Simulation summary

TaW in Cmmm (-1.5% uniaxial strain along [010]) was studied in rSCAN, where its density of states within about 0.2 eV of the Fermi level equals 0.770 states/eV per atom and its mean Fermi velocity equals 6.255 10⁵ m/s. AlB2-type YB2 in P6/mmm (-1% uniaxial strain along [11-20]) was studied in PBEsol, where its density of states within about 0.2 eV of the Fermi level equals 0.332 states/eV per atom, its mean Fermi velocity equals 6.067 10⁵ m/s, its energy relative to the unstrained cell equals 1.452 meV/atom and its uniaxial stress, positive in tension equals -3.724 GPa. AlTa3 intermetallic in R-3m, no. 166 was studied in optB88-vdW, where its density of states within about 0.2 eV of the Fermi level equals 0.840 states/eV per atom and its mean Fermi velocity equals 4.420 10⁵ m/s. WMo in P4/mmm (on the lattice of WRu) was studied in PBE, where its density of states within about 0.2 eV of the Fermi level equals 1.125 states/eV per atom and its mean Fermi velocity equals 5.053 10⁵ m/s.